Compound & Space group & System & Theory & Remark & Result & experiment \\
\hline
double perovskite La₂MgGeO₆ & - & at 15 GPa & GW (G0W0 from HSE06) & - & calculated direct band gap 6.797 eV & - \\
monoclinic ReW₂S₅Te & Cm & - & HSE06+D3(BJ) & - & calculated electronic band gap 0.00 eV & - \\
trigonal Al₉CuRu₂ & P-3m1 & - & PBEsol & - & average volume per atom 14.2 A^3/atom & - \\
anatase-type ZrO2 & I41/amd & at 8 GPa & SCAN & - & calculated electronic band gap 4.55 eV & ZrO2 (phase not stated): band gap = 5.8 eV (gate oxide) \\
tetragonal AlZn₃Ni₄ & I4/mmm & at 5 GPa & r2SCAN+rVV10 & - & calculated electronic band gap 0.00 eV & - \\
triclinic Ag₂BaGeSSe₃ & P1 & +2% uniaxial strain along [100] & PBEsol & - & frequency of the lowest Γ-point optical mode (negative values denote imaginary frequencies) 30.93 1/cm & - \\
monoclinic Zn₆S₅Te & Cm & - & r2SCAN+D4 & - & E_f -0.92 eV atom⁻¹ & - \\
trigonal Ga₂NAs & P3m1 & +1% biaxial strain in the (0001) plane & r2SCAN & - & c-axis resistivity scaling figure of merit (ρ_0λ) 112.9 10⁻¹⁶ Ω m²; E_strained − E_unstrained 2.187 meV per atom; mean biaxial stress (tension positive) 2.027 GPa & - \\
Mg4ZnO5 & R-3m & +0.8% biaxial strain in the (0001) plane & PET-OMAD-S (machine-learned potential) & - & average lattice thermal conductivity at 300 K 10.57 W/m·K; lattice contribution to the thermal conductivity normal to the c axis at 300 K 12.68 W/m·K; lattice thermal conductivity parallel to c (300 K) 6.339 W/m·K; directionally averaged lattice thermal conductivity at 300 K without isotope scattering 11.04 W/m·K & - \\
Mg4Pt3AuGa2 & C2 & - & PBEsol & - & K_0 105 GPa & - \\
orthorhombic WTiSi₄ & F222 & - & rev-vdW-DF2 & - & E_f -0.35 eV atom⁻¹ & - \\
TiPd7 & Fm-3m & - & r2SCAN & without LO-TO splitting & highest optical phonon frequency at Γ 235 1/cm & - \\
orthorhombic CuAuS & Cmcm & - & r2SCAN & without LO-TO splitting & highest optical phonon frequency at Γ 348 1/cm & - \\
Cu3Au-type CdPt₃ & - & on the lattice of Pt3Ag & r2SCAN+SOC & - & electronic DOS in a window of about ±0.2 eV centered on the Fermi energy 0.852 states/eV per atom & - \\
PbSn3Te2Se2 & Cmmm & - & PBEsol & doubtful: the cell and its end members may not have kept one structure & formation energy referenced to the Cmmm phases of PbSn₃Te₄ and PbSn₃Se₄ 40.61 meV per atom & - \\
CsBaAs & P4/nmm & - & r2SCAN & - & E_f -0.97 eV atom⁻¹ & - \\
orthorhombic ordered In₀.₅Al₀.₅As₀.₇₅P₀.₂₅ & Pmm2 & - & r2SCAN & - & frequency of the lowest Γ-point optical mode (negative values denote imaginary frequencies) 55.48 1/cm; average lattice thermal conductivity at 300 K 23.07 W/m·K; directionally averaged lattice thermal conductivity at 300 K without isotope scattering 23.12 W/m·K & - \\
Ruddlesden-Popper SnBa₂O₄ & I4/mmm & +3% shear strain between [001] and [100] & GLLB-SC & - & calculated electronic band gap 5.33 eV & - \\
orthorhombic ordered Mg₀.₇₅Zn₀.₂₅O & Pmm2 & at 12 GPa & HLE17 & - & calculated electronic band gap 3.78 eV & - \\
SrPb2O2I2 & C2/m & - & CAM-B3LYP & - & calculated electronic band gap 6.02 eV & - \\
trigonal ordered AlP₀.₅As₀.₅ & P3m1 & -2.4% biaxial strain in the (0001) plane & r2SCAN & - & average volume per atom 20.9 A^3/atom & - \\
tetragonal MgKSb & P4/nmm & - & PBEsol & - & calculated electronic band gap 1.32 eV & - \\
tetragonal ZnLiKTe₂ & I-4m2 & - & PBEsol & - & long-wavelength index of refraction (isotropic average) 2.529 & - \\
tetragonal BiNaS₂ & I4₁/amd & - & r2SCAN & - & frequency of the lowest Γ-point optical mode (negative values denote imaginary frequencies) 52.66 1/cm & - \\
orthorhombic CuRhMo₂ & Pmmm & on the lattice of Mo2RhPt & HSE06 & - & calculated electronic band gap 0.00 eV & - \\
rutile RuO₂ & - & +1% uniaxial strain along [100] & r2SCAN & doubtful: the k-mesh, or the interpolation on it, may be too coarse & EPC constant λ 0.654 & - \\
cubic Pd₄CdSc & F-43m & - & HSE06 & - & frequency of the lowest Γ-point optical mode (negative values denote imaginary frequencies) -60.87 1/cm & - \\
cubic NbK₂AsO₆ & Fm-3m & - & vdW-DF3-opt1 & - & electron effective mass 0.35 mₑ & - \\
rhombohedral Al₃Ga₃InSb₇ & R3m & - & r2SCAN & - & average volume per atom 30.0 A^3/atom & - \\
tetragonal GaPt₂Mg & I4/mmm & - & HSE06 & - & electronic DOS in a window of about ±0.2 eV centered on the Fermi energy 0.169 states/eV per atom; average v_F 13.26 10⁵ m/s & - \\
monoclinic GdSrO₄ & Cm & - & HSE06 & - & average volume per atom 15.7 A^3/atom & - \\
rhombohedral ordered Cd₀.₂₅Hg₀.₇₅S₀.₅Te₀.₅ & R3m & - & Stillinger-Weber (force field) & - & average volume per atom 29.1 A^3/atom & - \\